PET-OMAD-S (machine-learned potential) run on Sn₅SbAs₆ in #8 finished: volume = 24.6 Å^3/atom
DFT (PBEsol) run on ordered HgSe₀.₂₅Te₀.₇₅ in #156 finished: volume = 33.2 Å^3/atom
DFT-LDA run on CdMnSe₂ in #6, (100) biaxial strain, ε = +1% finished: volume = 25.3 Å^3/atom
DFT (PBEsol) run on Co₃Pd in #47 finished: volume = 11.6 Å^3/atom